Simulation summary

NaScPb2O6 (R3) by SevenNet-l3i5+D3(BJ) (machine-learned potential) -> bulk elastic modulus 105 GPa
CdMn2Rh3 intermetallic (#123) by PET-OMat-S (machine-learned potential) -> bulk elastic modulus 147 GPa